Task: estimate the r2SCAN+SOC result for monoclinic Sc4SbTe4 (space group C2/m) (+1% uniaxial strain along [001]).
Answer: electronic DOS in a window of about ±0.2 eV centered on the Fermi energy 0.328 states/eV per atom

Q: What does AM05 give for monoclinic CdSnSTe (space group P2/m)?
A: The electronic DOS in a window of about ±0.2 eV centered on the Fermi energy is 0.188 states/eV per atom.

Task: estimate the GAM result for TaW2S6 (space group Cm) (-0.8% uniaxial strain along [010]).
Answer: electronic DOS in a window of about ±0.2 eV centered on the Fermi energy 0.310 states/eV per atom

Q: What does SCAN+rVV10 give for rhombohedral GeSb3 (space group R-3m)?
A: The electronic DOS in a window of about ±0.2 eV centered on the Fermi energy is 0.440 states/eV per atom.